DFT results

| Formula | Space group | System | Method | Wavenumber below which vibrational modes carry 50% of the heat current [1/cm] | Wavenumber below which vibrational modes carry 90% of the heat current [1/cm] |
|---|---|---|---|---|---|
| Y2GeO5 (yttrium oxyorthogermanate) | Pnma, orthorhombic | at 300 kelvin | r2SCAN | 58 | 162 |